compound & system & theory & remark & result \\
\hline
NbI4 adsorbed on Si-terminated NbSi2(10-12) & - & RPBE//rev-vdW-DF2 & the same calculation in rev-vdW-DF2 missed its lab check; the surface itself rearranges & adsorption energy, with more negative values meaning stronger binding -2.09 eV; energy of formation from Nb(s), HI(g) and H2(g) -4.62 eV \\
HCHO adsorbed on bare cubic TaN(100), distorted & coverage 0.65 per nm², intact & rev-vdW-DF2 & the same calculation in r2SCAN+rVV10 missed its lab check; the thin slab distorts; the surface is metastable, as it has a lower form & Ead (negative values indicate attraction to the surface) -2.42 eV \\
di-sec-butylamine adsorbed on α-cristobalite SiO2(101) with 4.9 single silanols per nm² & molecular adsorbate, areal density 0.61 nm⁻² & rev-vdW-DF2//r2SCAN+rVV10 & the same calculation in r2SCAN+rVV10 missed its lab check & Ead (negative values indicate attraction to the surface) -1.05 eV \\
acetic acid adsorbed on Ru(0001), with a full layer of H in fcc hollows & molecular adsorbate, areal density 0.99 nm⁻² & vdW-DF2 & not checked against measurements & Ead (negative values indicate attraction to the surface) -0.30 eV \\
aniline adsorbed on amorphous Al2O3 with 7.2 F per nm² & molecular adsorbate, areal density 0.90 nm⁻² & ωB97M-V//r2SCAN+rVV10 & not checked against measurements; one small patch, and a learned potential made the glass; the surface is metastable, as it has a lower form; a bond of the surface opens & Ead (negative values indicate attraction to the surface) -2.11 eV \\
1,3-dimethylimidazol-2-ylidene adsorbed on bare TiN(100) & molecular adsorbate, areal density 0.86 nm⁻² & rev-vdW-DF2 & the same calculation in r2SCAN+rVV10 missed its lab check & Ead (negative values indicate attraction to the surface) -1.41 eV \\
Mo/N-terminated β-Mo2N(001) with adsorbed MoOCl & - & rev-vdW-DF2 & this method missed its lab check & adsorption energy, with more negative values meaning stronger binding -5.97 eV; formation energy relative to Mo(s), HCl(g), H2O(g) and H2(g) -2.52 eV \\
H2 adsorbed on Al/Ir-terminated IrAl(110) & - & r2SCAN+rVV10//rev-vdW-DF2 & the same calculation in rev-vdW-DF2 missed its lab check & adsorption energy, with more negative values meaning stronger binding -0.04 eV \\
HNEtMe adsorbed on a free monolayer of MoS2 & molecular adsorbate, areal density 0.72 nm⁻² & r2SCAN+rVV10 & not checked against measurements & Ead (negative values indicate attraction to the surface) -0.40 eV \\
Si-terminated IrSi(011) slab (axes b < a < c) carrying adsorbed Si2H6 & - & rev-vdW-DF2 & this method missed its lab check; some starts fell apart, so it may be short-lived & adsorption energy, with more negative values meaning stronger binding -0.45 eV; ΔE_form (ref. SiH4(g) and H2(g)) -0.34 eV \\
O3 on MeCp-covered Ir(111) (MeCp coverage 1.9 nm⁻²) & cell cross-section 1.61 nm^2 & r2SCAN+rVV10//rev-vdW-DF2 & the same calculation in rev-vdW-DF2 missed its lab check on clean surfaces; includes a transfer of charge that depends on the cell, and is probably overstated; an adsorbed state may be short-lived; only a state on top of the layer, and a chemisorbed one may have been missed; it may split as it lands & adsorption energy, with more negative values meaning stronger binding -1.00 eV \\
benzaldehyde adsorbed on hydroxylated monoclinic ZrO2(-111), with 4.5 bridging OH per nm² & molecular adsorbate, areal density 0.75 nm⁻² & rev-vdW-DF2//r2SCAN+rVV10 & not checked against measurements; a bond of the surface opens & Ead (negative values indicate attraction to the surface) -1.15 eV \\
Hf(MeCp)2Me(OMe) adsorbed on bare W(110) & coverage 0.67 per nm², intact & rev-vdW-DF2 & the same calculation in r2SCAN+rVV10 missed its lab check; partly dissociated, with a bond stretched by over 18%; at best metastable, as a reacted form is lower in r2SCAN+rVV10 & Ead (negative values indicate attraction to the surface) -2.04 eV \\
CHF3 on H-terminated 4H-SiC(0001), all top-layer Si dangling bonds capped by H & molecular adsorbate, areal density 1.02 nm⁻² & rev-vdW-DF2//r2SCAN+rVV10 & not checked against measurements & Ead (negative values indicate attraction to the surface) -0.12 eV \\
SiHMe3 adsorbed on hydroxylated monoclinic HfO2(-111), with 2.3 terminal OH, 2.3 bridging OH and 2.3 H2O per nm² & molecular adsorbate, areal density 0.76 nm⁻² & r2SCAN+rVV10 & not checked against measurements & Ead (negative values indicate attraction to the surface) -0.69 eV \\
Ti(N(CH3)2)4 adsorbed on Si-terminated C54-TiSi2(111) & - & r2SCAN+rVV10//rev-vdW-DF2 & the same calculation in rev-vdW-DF2 missed its lab check & adsorption energy, with more negative values meaning stronger binding -2.03 eV; formation energy relative to Ti(s), CH4(g), NH3(g) and H2(g) 4.65 eV \\
AlCl3 adsorbed on graphite(0001) & molecular adsorbate, areal density 0.77 nm⁻² & RPBE-D3//r2SCAN+rVV10 & not checked against measurements; counts from the monomer, though the vapour can be largely dimers & Ead (negative values indicate attraction to the surface) -0.52 eV \\
Ni(tmeda)Cl2 adsorbed on Al/Ni-terminated NiAl(110) & tmeda: tetramethylethylenediamine & rev-vdW-DF2 & this method missed its lab check & adsorption energy, with more negative values meaning stronger binding -1.61 eV; formation energy E_f with respect to solid nickel and gaseous CH4, NH3, HCl and H2 3.49 eV \\
PhSH adsorbed on amorphous Si3N4 with 4.3 NH2 and 4.3 NH per nm² & molecular adsorbate, areal density 0.86 nm⁻² & ωB97M-V//r2SCAN+rVV10 & not checked against measurements; one small patch, and a learned potential made the glass; the surface is metastable, as it has a lower form & Ead (negative values indicate attraction to the surface) -0.81 eV \\
surface-bound CH3Br on aluminum-terminated Al3Ti(110) & - & r2SCAN+rVV10//rev-vdW-DF2 & the same calculation in rev-vdW-DF2 missed its lab check & adsorption energy, with more negative values meaning stronger binding -0.38 eV; formation energy taking CH4(g), HBr(g) and H2(g) as reference states 0.47 eV \\
H2O adsorption complex on Si0.5Ge0.5(100)-(2x1) at an chlorine coverage of one atom per dimer atom & molecular adsorbate, areal density 0.82 nm⁻² & r2SCAN+rVV10 & not checked against measurements; one random arrangement of the alloy & Ead (negative values indicate attraction to the surface) -0.53 eV \\
HfCl4 adsorption complex on clean Mo(110) & molecular adsorbate, areal density 0.89 nm⁻² & rev-vdW-DF2 & the same calculation in r2SCAN+rVV10 missed its lab check & Ead (negative values indicate attraction to the surface) -2.89 eV \\
pyridine adsorbed on bare CoSi2(111), ending in a Si-Co-Si trilayer & coverage 0.91 per nm², intact & vdW-DF2 & not checked against measurements & Ead (negative values indicate attraction to the surface) -0.77 eV \\
SiH2Cl2 adsorbed on GaN(0001), with OH on three in four of the top Ga atoms and H2O on the rest & coverage 0.95 per nm², intact & r2SCAN+rVV10 & not checked against measurements; the slab has an unscreened polarization field; the surface is metastable, as it has a lower form; at best metastable, as a reacted form is lower in r2SCAN+rVV10; a bond of the surface opens & Ead (negative values indicate attraction to the surface) -0.69 eV \\